First-principles data

niobium telluride NbTe2, 2D form by DFT-PBE → density of states within about 0.2 eV of the Fermi level 1.047 states/eV per atom, mean in-plane Young's modulus of the sheet 52.46 N/m
nickel gallium selenide NiGa2Se4 (I-42m) by DFT-PBE → volume 24 Å³ per atom
intermetallic CuNi7 (Fm-3m) by DFT-r2SCAN → elastic constant C44 138.7 GPa, largest spin moment on one atom 0.718 μB, Poisson's ratio (Hill average) 0.302, longitudinal speed of sound in a polycrystal 6.063 km/s, transverse speed of sound in a polycrystal 3.228 km/s, elastic Debye temperature 488.5 K
SnSi2Ge3 (I-4m2), under biaxial strain of +1% in the (001) plane by PET-OMat-S (machine-learned potential) → energy relative to the unstrained cell 1.515 meV/atom, mean in-plane stress, positive in tension 0.971 GPa